Computed values

[PBEsol] tetragonal In2CoIr (P4/mmm): net magnetic moment μ = 0.1 Bohr magnetons per atom
[r²SCAN] trigonal Co6RhAg3 (P3m1): net magnetic moment μ = 1.2 Bohr magnetons per atom
[PBEsol] orthorhombic Ni3PdCo (Imm2), uniaxial strain ∥ [001]: +2.4%, transverse dimensions constant: net magnetic moment μ = 0.8 Bohr magnetons per atom
[mTASK] trigonal IrPtCo8 (P3m1): net magnetic moment μ = 1.6 Bohr magnetons per atom
[HLE17] SmSI (R-3m): net magnetic moment μ = 1.7 Bohr magnetons per atom
[PBEsol] cubic BiRuBa2O6 (Fm-3m) (remark: not the ground state): net magnetic moment μ = 0.3 Bohr magnetons per atom
[PBEsol] TaWMo2Co12 (P-6m2), +2% biaxial strain in the (0001) plane, other dimensions held: net magnetic moment μ = 0.2 Bohr magnetons per atom
[r²SCAN] tetragonal Ga4Mo3Mn (P4/mmm) (remark: not the ground state): net magnetic moment μ = 0.5 Bohr magnetons per atom
[LDA] Co2B (I4/mcm), -1.2% biaxial strain in the (001) plane: net magnetic moment μ = 0.5 Bohr magnetons per atom; vs lab value: unstrained Co2B (I4/mcm): saturation moment per atom = 0.507 μB (printed per 3d atom)
[r²SCAN] Ti2NbTe4 (C2/m) (remark: doubtful: the cells may be in different spin or electronic states, so their differences needn't come from the stated change): net magnetic moment μ = 0.1 Bohr magnetons per atom
[HSE06] orthorhombic Mn4Sr2Si3Ge (Amm2), at 4 gigapascals: net magnetic moment μ = 1.4 Bohr magnetons per atom
[SOGGA] M'-TaErO4: net magnetic moment μ = 0.5 Bohr magnetons per atom
[HSE06] orthorhombic CoCdF5 (Immm), spins antiparallel between neighbouring (110) planes: net magnetic moment μ = 0.0 Bohr magnetons per atom
[PBEsol] tetragonal Zn3Cr (I4/mmm), spins antiparallel between neighbouring (100) planes: net magnetic moment μ = 0.0 Bohr magnetons per atom
[WC] trigonal VCrRbCl6 (P-31c), +1% (0001) biaxial strain: net magnetic moment μ = 0.7 Bohr magnetons per atom
[HSE06] tetragonal AlPt4CoRu2 (P4/mmm), using the Ru2CoPt4Cu cell parameters: net magnetic moment μ = 0.7 Bohr magnetons per atom